{"compound": "adsorbate-free Ru(0001)", "system": "band of the antisymmetric deformation of CH3 bonded to Ru and Si (mixed with the antisymmetric deformation of CH3 bonded to Si; the higher in wavenumber of 2 such; 2 modes per cell) at the reacting site before the step SiMe3* → SiMe2* + Me* (earlier: SiMe3(NMe2) dissociates at its bond to NMe2), A_cell = 1.0 nm²", "method": "DFT-PBEsol", "remark": "not checked against measurements", "IR intensity per cell from the dynamic dipole normal to the surface [km/mol]": 2.9}
{"compound": "amorphous In-Ga-Zn-O (In:Ga:Zn = 3:2:1)", "system": "O atom (neighbours In at 2.06 Å (which has 5 O), In at 2.07 Å (5 O), In at 2.08 Å (6 O); 2.41 Å from the defect) at an O vacancy (charge +2; the missing O was bonded to 4 In; nearest metals In at 2.4 Å, In at 2.4 Å, In at 2.6 Å, In at 2.7 Å and Ga at 3.3 Å)", "method": "r²SCAN with half a core hole", "remark": "such values missed their lab check; a learned potential made the glass; includes a lasting rearrangement of the glass", "O K-edge absorption onset shift relative to the same atom without the defect [eV]": -0.31, "E_centroid(with defect) − E_centroid(without defect) for the same atom's O K-edge absorption [eV]": -0.12}
{"compound": "aqueous-phase rupture of the W–N linkage in WO2(OH)-NHWO2OH, a molecular model of surface-oxidised tungsten nitride, by water alone", "system": "+3 explicit H2O, pure H2O, hydrolysis", "method": "ωB97M-V/SMD//B3LYP-D4", "remark": "this method missed its lab check; the metal has fewer neighbors than in many solids, so may react far more easily than its film; the metal may hold too few waters; ωB97M-V's barriers on metals are below measured ones; forms with a further bridge, which can be much lower, were left out", "ΔG‡ component at 25 °C from the electronic energy in vacuum [kJ mol⁻¹]": 17.3, "continuum solvation contribution to ΔG‡ at 25 °C [kJ mol⁻¹]": 15.7, "zero-point component ΔE_ZPE of the Gibbs activation energy at 25 °C [kJ mol⁻¹]": -6.2, "ΔH_therm contribution to ΔG‡(25 °C) [kJ mol⁻¹]": -0.3, "activation entropy term −TΔS‡ at 25 °C [kJ mol⁻¹]": 0.5}
{"compound": "Si(111):Cl with one Cl per top Si", "system": "etch step (*Si)2SiCl2 + H(g) → (*Si)SiHCl2 + *Si• (H• breaking the Si-Si back bond; once the site has reacted with 1 Cl2), A = 1.15 nm² per surface cell", "method": "r²SCAN+rVV10", "remark": "this method missed its lab check on barriers; an adsorbed atom starts beneath the surface; includes the strain of a crowded layer; semilocal DFT tends to lower or remove radicals' barriers; the path was followed in a higher electronic state", "intrinsic activation energy (relative to the adsorbed reactant) [eV]": 0.12, "transition-state energy relative to the separated reactants [eV]": 0.06, "overall energy barrier (largest energy rise from any state to any later state) [eV]": 0.12}